First-principles data

| Formula | Space group | System | Method | Remark | Enthalpy of formation [eV/atom] | measured |
|---|---|---|---|---|---|---|
| Mo₃ReS₄Se₄ | P3m1 | - | PBE+D3(BJ) | - | -0.70 | - |
| AsBIn₄Sb₄ | R3m | - | vdW-DF-cx | - | 0.15 | - |
| ScCr5Sn2C2 | I4/mmm | - | GGA-PBE | - | -0.02 | - |
| strontium zirconate (SrZrO₃) | P4mm | - | GGA-PBEsol | - | -3.34 | SrZrO3 (Pnma): formation enthalpy = -1767.3 kJ/mol, or -3.6634 eV/atom (298 K) |
| MgO₃Zn₂ | P3m1 | P3m1 order with 33% unlike pairs | GGA-PBEsol | - | -1.90 | - |
| CaO₄RuSr | I4mm | - | vdW-DF-cx | doubtful: it includes the strain energy of another functional's geometry | -2.29 | - |
| MnNBr | P-6m2 | - | rVV10 | not the ground state | -0.18 | - |
| Ru3Ni | P-6m2 | - | GGA-PBE | - | 0.06 | - |
| ordered PtGe₀.₅Si₀.₅ | Pmc2₁ | - | PET-OMat-S (machine-learned potential) | - | -0.55 | - |
| O₈TaW₃ | Pmmm | - | DFT-LDA | doubtful: it includes the strain energy of another functional's geometry | -2.50 | - |
| Zn2CdPb | F-43m | - | revPBE | - | 0.26 | - |
| CCdSSi | P3m1 | - | MACE-MPA-0 (machine-learned potential) | - | 0.13 | - |
| NbPF | Cmmm | - | DFT-LDA | doubtful: it includes the strain energy of another functional's geometry | -1.30 | - |
| MoTe₄Zr | P6̄m2 | - | GGA-PBE | doubtful: it includes the strain energy of another functional's geometry | -0.46 | - |
| ReSSe | P6̄m2 | - | PBE+D3(BJ) | - | -0.23 | - |
| ordered K₀.₅Li₀.₅Te | P6₃/mmc | - | GGA-PBEsol | - | -0.65 | - |